With HSE12s, we obtain for HfZr2S2TeSe3 [Cm] (remark: doubtful: it includes the strain energy of another functional's geometry) an energy of mixing from HfZr2S2Se4 and HfZr2S2Te4 in the Cm structure of 2.807 meV/atom.